Calculated properties

| Formula | Symmetry | System | Theory | Remark | Result |
|---|---|---|---|---|---|
| vacuum-separated ZrO2 (011) slab containing 3 cation planes and constructed from the nonpolar orthorhombic structure (space group Pbcn) | - | indexed on a 5.0 × 5.6 × 5.2 Å cell, bare | r2SCAN+rVV10 | not checked against measurements; the Pbcn crystal isn't quite a minimum; the film left that phase as it relaxed, and what it became depends on the search | mean bond length in cation plane 1 from each surface, averaged over both sides 2.025 Å; mean bond length in cation plane 2 from each surface, averaged over both sides 2.073 Å |
| Si2H6* → SiH3SiH2* + H* on acac-precovered Rh(111) (1.9 acac/nm²) | - | 1.57 nm² cell, acac: acetylacetonate | RPBE//rev-vdW-DF2 | any barrier to entering the layer is left out; the saddle is mainly another motion than the bond's breaking | transition-state level on the energy profile, with the gas-phase reactant as zero 1.24 eV |
| gas-phase reaction Co(tmeda)Cl2 → Co(CH3N(CH2)CH2CH2N(CH3)CH3)Cl + HCl | - | tmeda: tetramethylethylenediamine | PBE0-D3(BJ)//ωB97M-V | the same calculation in ωB97M-V missed its lab check on main-group barriers; the saddle lies below the separated products; a bond opens before this saddle, over an unknown barrier | ΔH‡ at 298 K for one step 222.2 kJ mol⁻¹ |
| gaseous W(OH)2Cl2 | - | - | r2SCAN-D4//ωB97X-D3(BJ) | strong spin-orbit coupling is left out | singlet energy relative to the triplet 26.5 kJ mol⁻¹ |
| gas-phase reaction [V(NH2)4]2 → 2 V(NH2)4 | - | - | ωB97M(2)//PBE0-D3(BJ) | not checked against measurements; a ground state's spin is unsure | dissociation enthalpy (T = 298 K) 92.8 kJ mol⁻¹ |
| a-InGaZnO (In:Ga:Zn = 3:1:2) | - | In atom (bonded to 6 O; 3.29 Å from the defect) at interstitial H (charge -1; as H on metal; nearest metals Zn at 1.6 Å, Zn at 1.7 Å, Ga at 3.1 Å, In at 3.3 Å and In at 3.3 Å) | r2SCAN | not checked against measurements; a learned potential made the glass; usually not the lowest form at this charge; without the cell's charged background, about 0.2 eV higher per unit of positive charge; with the core hole its sign may differ | In 1s BE shift (initial state only) vs. mean In BE of the defect-free film -0.05 eV; In 1s BE shift (initial state only, same atom, defective minus pristine) -0.01 eV |
| TiAl3 | I4/mmm | Co migration by the vacancy mechanism, on Al's site, paired with a vacancy of Al | PBEsol on r2SCAN geometries | - | magnetic moment of Co at the transition state 0.8 Bohr magnetons |
| amorphous SiOCN with 11 at.% H (Si40O40N18C10H14 model) | - | reaction Si-N + H2 → Si-H + H-N of one molecule with one Si-N bond, at one 1.71 Å bond picked as typical, with the attacked Si bonded to 1 O and 3 N, and the leaving N to 3 Si at angles of 117° and 135° to the bond | r2SCAN on r2SCAN+rVV10 geometries | not checked against measurements; the glass is a bond-switching model | energy of the pre-reaction complex relative to the gas-phase molecule and the bare glass 1.59 eV |
| ScCoB4 | Pbam | r2SCAN structure, axes c < a < b | HSE06 | - | specific Sharvin conductance, (111) plane 0.420 ×10¹⁵ S/m² |
| SiO(ads) → O(ads) + Si(ads) on Mo(110) with 10.7 O atoms per nm² preadsorbed | - | 1.12 nm² cell | rev-vdW-DF2 | this method missed its lab check on clean surfaces' barriers; the layer has a lower arrangement that the search missed; the saddle has no imaginary mode on a rigid slab; the layer rearranges into a higher form than its reference, and a lower one may exist | forward barrier Ea,fwd, referenced to the adsorbed reactant 0.70 eV; reverse activation barrier from the separately adsorbed products 1.04 eV; transition-state destabilisation relative to the clean surface, both energies referenced to the gas (positive = less stable) 1.19 eV |
| β-Si3N4 (0001) surface with OH and NH densities of 6.0 and 6.0 nm⁻², respectively | - | reaction O-H* + Hf(NMe2)4 → O-Hf(NMe2)3* + HNMe2 (first ligand exchange), 1.50 nm² cell | r2SCAN+rVV10 | - | new Hf-O bond length in the product 2.03 Å |
| additional Cl atom in a-Ta4N5 | - | in one cell, at the highest saddle of the easiest endless path, with nearby atoms Ta 2.36, N 2.38, N 2.43, N 2.52, N 2.52, Ta 2.58, Ta 2.63, Ta 2.99 Å away, without zero-point energy | r2SCAN | not checked against measurements; a most stable site has a host atom moved to another place, and a lower one may have been missed; for H in metallic glasses such barriers are mostly above the measured ones; a learned potential made the glass | activation energy of the diffusion coefficient 3.83 eV |
| bare Cu(111) surface | - | surface Cu atom (bonded to 9 Cu, and to Br of the adsorbate; level with the adsorbate-free surface's top heavy atom; one of 5 alike) beside reacted SiBr4 (split into Br3Si (on Cu) and Br (on Cu)), coverage 1.14 per nm² | r2SCAN ΔSCF on r2SCAN+rVV10 geometries | its lab check passed, but had no case like this; other products may be lower | Cu 2p3/2 core-level binding energy relative to EF (calibrated against one experimental peak) 932.62 eV; copper 2p3/2 core-electron binding energy shift (ΔCEBE) from the same level in the substrate -0.18 eV; initial-state term of ΔEB(Cu 2p3/2) relative to the substrate line -0.32 eV; core-hole screening contribution to the Cu 2p3/2 BE shift relative to the substrate signal 0.14 eV |
| rutile TiO2 with 1 Mg_Ti and 1 V_O per 8-f.u. cell | - | lowest arrangement found, (101) film clamped to the lattice of IrO2, space group P1 | r2SCAN+rVV10 | not checked against measurements; for one orientation of the dopants | average bond length dav of Mg 1.980 Å; smallest nearest-neighbor distance around Mg 1.963 Å; effective CN of Mg atoms 5; Δr_max(Mg) from the ideal site 0.13 Å; average bond length dav of Ti 1.925 Å; smallest nearest-neighbor distance around Ti 1.753 Å |
| one Al atom on free-standing graphene with a single C vacancy, at 2% biaxial tension | - | where it lands | r2SCAN+rVV10 | this method missed its lab check | atom–sheet distance, measured from the sheet's mid-plane 0.87 Å |
| N on O's site in amorphous InGaZnO4 of low density (4.75 g/cm³) | - | at an O site originally bonded to Ga at 1.84 Å, In at 2.04 Å, In at 2.11 Å, Fermi level at the conduction band minimum, against ½N2 and ½O2 | HSE06 | a learned potential made the glass; not checked against measurements, and a related check on crystals missed; a single hole may be bound too weakly; one site in one model | energy required to form the defect in charge state 0 4.75 eV |
| free-standing Hf0.5Zr0.5O2 slab (parent phase: antipolar orthorhombic Pbca, orientation: (211), cation layers: 5) | - | indexed on a 10.0 × 5.2 × 5.1 Å cell, Hf and Zr in alternate planes, bare | one-shot HSE06 on r2SCAN+rVV10 orbitals and geometries | not checked against measurements; the k-mesh can miss a band edge | IE (higher-E_vac face) 7.82 eV; E_vac − E_VBM at the surface with the lower E_vac 7.77 eV; electron affinity (EA) at the higher-vacuum-level face 2.53 eV; electron affinity of the surface with the lower vacuum level 2.48 eV; calculated bandgap energy (counting any surface states) 5.29 eV |
| additional O atom in a-W2C | - | in one cell, at the highest saddle of the easiest endless path, with nearby atoms W 1.91, W 1.93, W 1.96 Å away, without zero-point energy | PBEsol on rescaled r2SCAN geometries | not checked against measurements; for H in metallic glasses such barriers are mostly above the measured ones; a learned potential made the glass | per-atom activation energy of the permeation coefficient with spin-triplet O2 gas as the reference 0.69 eV; activation energy of the diffusion coefficient 3.10 eV |
| the reaction Ru(acac)2(CO)2* → Ru(CH3C(O)CC(CH3)O)(acac)(CO)2* + H* on Al-terminated RuAl(100) precovered with 1.9 acac per nm² | - | 1.61 nm² cell, acac: acetylacetonate | harmonic transition-state theory on r2SCAN+rVV10//rev-vdW-DF2 | the same calculation in rev-vdW-DF2 missed its lab check on clean surfaces' barriers; the barrier may be too high, as the path starts above the reactants' lowest state; may be too fast, as any rise to the separated fragments isn't counted | log10 of the forward rate constant in s⁻¹ at 200 °C 4.1; log10 of the forward rate constant in s⁻¹ at 300 °C 5.5; log10 of the forward rate constant in s⁻¹ at 400 °C 6.5 |
| oxygen vacancy in TiN(001)/a-Al2O3/TiN(001) stack with 5.2 extra O atoms per nm² | - | 9.3 Å from the electrode's outer plane at interface 2, in the amorphous Al2O3, at a site bonded to 4 Al, 8.6×10¹³ per cm² | HSE06 | one site in one model | defect charge state with EF aligned to the electrode Fermi level 2 e; electron transfer to the electrode from the defect (QTAIM/Bader), number of electrons 0.72; shortest distance between Al atoms across the vacancy 3.23 Å |
| Si | Fd-3m | Mg_Si at the 30° Shockley partial, Burgers vector 1/6⟨112⟩, line along ⟨110⟩, glide plane (111), core structure: glide set, with its core atoms paired along the line, one defect per 15.4 Å of line | r2SCAN | this method missed its lab check | binding energy to the dislocation (positive = attractive) at a Fermi level 0.14 eV above the VBM 1.11 eV; binding energy to the dislocation (positive = attractive) at a Fermi level 0.73 eV above the VBM 0.81 eV |
| 1H-WS2 monolayer, free-standing, with two side-by-side S vacancies in the upper S plane and one Au atom | - | - | r2SCAN+rVV10 | this method missed its lab check | binding energy at the most stable site, relative to the free atom (positive = bound) 3.16 eV; transition-state energy for penetration relative to the free atom 2.54 eV; most favorable site energy measured from bulk gold 0.65 eV; energy of the penetration transition state referenced to bulk Au 6.36 eV; energy relative to an adatom on the pristine sheet at its deepest site -2.20 eV; transition-state energy for passing through the sheet, relative to an adatom on the pristine sheet 3.51 eV |
| clean monoclinic HfO2(-111) slab | - | F atom (bonded to 2 Hf of the surface) of reacted XeF2 (split into Xe (on Hf) and 2 × F (on Hf)), coverage 0.76 per nm² | HSE06 ΔSCF on r2SCAN+rVV10 geometries | its lab check passed, but had no case like this; other products may be lower | EB(F 1s) (adsorbate-free surface E_vac = 0, calibrated to one experimental line) 690.18 eV |
| polar orthorhombic (Pca21) Hf0.5Zr0.5O2 with Ba on 3.12% of the cation sites and compensating vacancies on 1.56% of the O sites | - | (111) film at -1% biaxial strain, one quasi-random Zr16Hf15BaO63 cell, single domain, axis 1 the long one and 3 along the polarization as counted from fluorite | LDA | not checked against measurements | piezoelectric tensor element e33 -2.00 C/m2; piezoelectric tensor element e31 -1.10 C/m2; piezoelectric tensor element e32 -1.82 C/m2; piezoelectric tensor element e15 -0.13 C/m2; piezoelectric tensor element e24 0.67 C/m2 |